crystal  case  method  remark  binding energy E$_b$ of the oxygen 1s level with respect to the vacuum level of the surface without adsorbates (calibrated to one measured line) [eV]  O 1s core-level shift with respect to the substrate line [eV]
pristine ($\bar{1}$11) facet of m-HfO$_2$  O atom (in C12H10Co2O6; bonded to C, and to Hf of the surface; O-C 1.17 Å, O-surface Hf 2.55 Å; one of 2 alike) of reacted dicobalt hexacarbonyl tert-butylacetylene (rearranged), adsorbed at an areal density of 0.76/nm²  HSE06 ΔSCF on r2SCAN+rVV10 geometries  its lab check passed, but had no case like this; other products may be lower; less sure, as electrons probably drifted into a level that the hole pulls down  538.82  3.34